First-principles data

Formula, System, Functional, Remark, Total ionization cross section at an incident electron energy of 12 eV [Å²], Total ionization cross section at an incident electron energy of 15 eV [Å²], Total ionization cross section at an incident electron energy of 20 eV [Å²], Total ionization cross section at an incident electron energy of 30 eV [Å²], Total ionization cross section at an incident electron energy of 50 eV [Å²], Total ionization cross section at an incident electron energy of 70 eV [Å²]
gaseous Ga(SiCl3)Cl2, name: dichloro(trichlorosilyl)gallium, binary-encounter-Bethe (BEB) theory on Hartree-Fock orbitals with an ωB97M-V threshold, not checked against measurements, 0.185, 1.77, 6.53, 13.1, 18.4, 19.5
gaseous HfOCl2, name: dichlorooxohafnium, binary-encounter-Bethe (BEB) theory on Hartree-Fock orbitals with an ωB97M-V threshold, not checked against measurements; Hartree-Fock's electronic state may differ from DFT's, 0.0812, 1.12, 3.91, 7.44, 10.4, 11.1
gaseous YCl3(SMe2), name: trichloro(dimethyl sulfide)yttrium, binary-encounter-Bethe (BEB) theory on Hartree-Fock orbitals with an ωB97M-V threshold, not checked against measurements; Hartree-Fock's electronic state may differ from DFT's, 0.197, 2.95, 8.15, 15.1, 20.7, 21.7
gaseous WOCl4(NHMe2), name: tetrachloro(dimethylamine)oxotungsten, binary-encounter-Bethe (BEB) theory on Hartree-Fock orbitals with an ωB97M-V threshold, not checked against measurements; Hartree-Fock's electronic state may differ from DFT's, 0.150, 1.92, 7.17, 15.2, 22.2, 23.9
gaseous NiCl2(C2H4), name: dichloro(ethylene)nickel, binary-encounter-Bethe (BEB) theory on Hartree-Fock orbitals with an ωB97M-V threshold, not checked against measurements; Hartree-Fock's electronic state may differ from DFT's, 0.157, 1.76, 4.73, 8.98, 12.7, 13.5
gaseous SiFBr3, name: tribromofluorosilane, binary-encounter-Bethe (BEB) theory on Hartree-Fock orbitals with an ωB97M-V threshold, not checked against measurements, 0.149, 1.93, 5.38, 9.92, 13.4, 14.0
gaseous WO2Me2, name: dimethyldioxotungsten, binary-encounter-Bethe (BEB) theory on Hartree-Fock orbitals with an ωB97M-V threshold, not checked against measurements; Hartree-Fock's electronic state may differ from DFT's, 0.0955, 0.703, 3.20, 7.18, 10.8, 11.8
gaseous ScCl2Br, name: bromodichloroscandium, binary-encounter-Bethe (BEB) theory on Hartree-Fock orbitals with an ωB97M-V threshold, not checked against measurements; Hartree-Fock's electronic state may differ from DFT's, 0.149, 1.86, 5.39, 9.51, 12.5, 13.0
gaseous Ge(OH)4, name: tetrahydroxygermane, binary-encounter-Bethe (BEB) theory on Hartree-Fock orbitals with an ωB97M-V threshold, not checked against measurements, 0.00756, 0.420, 2.03, 5.08, 8.09, 9.17
gaseous HC3N, name: cyanoacetylene, binary-encounter-Bethe (BEB) theory on Hartree-Fock orbitals with an ωB97M-V threshold, not checked against measurements, 0.0793, 0.636, 2.01, 4.09, 6.01, 6.52
gaseous LaBr3, name: lanthanum tribromide, binary-encounter-Bethe (BEB) theory on Hartree-Fock orbitals with an ωB97M-V threshold, not checked against measurements; Hartree-Fock's electronic state may differ from DFT's, 0.940, 4.40, 8.93, 13.7, 17.0, 17.1
gaseous AlBr3(CO), name: tribromo(carbonyl)aluminium, binary-encounter-Bethe (BEB) theory on Hartree-Fock orbitals with an ωB97M-V threshold, not checked against measurements, 0.351, 2.87, 6.94, 12.1, 15.8, 16.3
gaseous C2F, name: fluoroethynyl radical, binary-encounter-Bethe (BEB) theory on Hartree-Fock orbitals with an ωB97M-V threshold, not checked against measurements, 0.0270, 0.445, 1.23, 2.44, 3.71, 4.12
gaseous ZrCl4(C2H4), name: tetrachloro(ethylene)zirconium, binary-encounter-Bethe (BEB) theory on Hartree-Fock orbitals with an ωB97M-V threshold, not checked against measurements; Hartree-Fock's electronic state may differ from DFT's, 0.139, 1.84, 6.83, 13.5, 19.0, 20.1
gaseous SiOCl, name: chlorooxosilicon, binary-encounter-Bethe (BEB) theory on Hartree-Fock orbitals with an ωB97M-V threshold, not checked against measurements, 0.122, 0.649, 2.27, 4.59, 6.53, 6.99
gaseous WF5(SH), name: pentafluoro(sulfanyl)tungsten, binary-encounter-Bethe (BEB) theory on Hartree-Fock orbitals with an ωB97M-V threshold, not checked against measurements; Hartree-Fock's electronic state may differ from DFT's, 0.122, 0.592, 1.74, 5.10, 8.76, 10.2